compound; symmetry; system; method; E_form [eV per atom]
Mg₄HgS₅; I4/m; -; DFT-r2SCAN; -1.3
Cd5TeS4; I-4m2; -; r2SCAN+rVV10; -0.7
PtSbP; Pbca; no spin; r2SCAN+rVV10; -0.6
Ba7ZnTa32O88; P312; -; DFT-r2SCAN; -3.1
Ag₁₆Mg₇PoO₃₂; I4̄; -; DFT-PBEsol; -0.8
URuGa; P6̄2m; -; DFT-r2SCAN; -0.5
wurtzite-derived Zn₂SbN₃; -; -; r2SCAN+rVV10; 0.0
Hf2ZrFe9; R-3m; -; DFT-r2SCAN; -0.2
Cu₃₂Cd₁₅MnO₆₄; I4̄; -; r2SCAN+U; -0.9
Zr15OsO32; P1; -; DFT-r2SCAN; -3.5
BaInAlTe4; P4/nbm; -; r2SCAN+rVV10; -1.0
Sr₂MoO₅; P1; -; r2SCAN+U; -2.7
Sr₄Ge₂O; P2₁/m; -; DFT-r2SCAN; -1.2
MgP₄O₆Cl₁₀; P1̄; -; r2SCAN+rVV10; -1.7
Mg₆GeO₈; Fm3̄m; -; DFT-HSE06; -2.6
PaRu2In; Fm-3m; -; DFT-r2SCAN; -0.4